Si: silicon with 3 B and 1 Ga added, and 3 Si removed, in charge state −1, structure b163b7 / r²SCAN / energy change from the start: -1.02 eV
Ru: the Ru(0001) surface with 1 C, 2 N and 2 H added, structure 18d30b / PBEsol / energy change from the start: -0.08 eV
HfO2: monoclinic HfO2 with 4 O added, structure 2a97e6 / PBEsol / energy change from the start: -0.28 eV
Cu: the Cu(111) surface with 2 Si and 2 H added, structure d6472e / r²SCAN / energy change from the start: -0.48 eV
GaN: GaN with 1 C, 1 Ga and 1 O added, and 2 N removed, in charge state +1, structure 9a63ea / PBEsol / energy change from the start: -0.66 eV
SiO2: α-quartz with 1 O, 1 P and 3 H added, and 1 Si removed, in charge state +1, structure 10312a / PBEsol / energy change from the start: -1.36 eV
InP: InP with 3 P removed, in charge state +1, structure b85b01 / r²SCAN / energy change from the start: -0.28 eV
Al2O3: α-Al2O3 with 2 N added and 1 O removed, in charge state −2, structure 089fb3 / PBEsol / energy change from the start: -1.59 eV
MoS2: monolayer MoS2 with 1 C added and 2 S removed, structure 16dea4 / PBEsol / energy change from the start: 1.36 eV
Ge: germanium with 2 O and 1 Si added, structure 3ba686 / PBEsol / energy change from the start: 0.90 eV
MgO: MgO with 1 B, 1 O and 2 H added, and 2 Mg removed, in charge state −1, structure 49fc36 / PBEsol / energy change from the start: 0.68 eV
AlN: AlN with 1 Sc and 2 H added, and 1 Al removed, in charge state +2, structure 2ff19e / PBEsol / energy change from the start: 0.06 eV
SiC: 4H-SiC with 3 N added and 1 C removed, structure 1f2977 / PBEsol / energy change from the start: -0.90 eV
TiN: the TiN(001) surface with 1 Cl, 1 O and 1 H added, and 1 Ti removed, structure ca0db9 / PBEsol / energy change from the start: -0.60 eV
InAs: the InAs(110) surface with 1 O and 1 Si added, structure 9b0ab0 / PBEsol / energy change from the start: 1.33 eV
C: diamond with 1 C and 3 H added, in charge state +1, structure 2a12bb / PBEsol / energy change from the start: 0.53 eV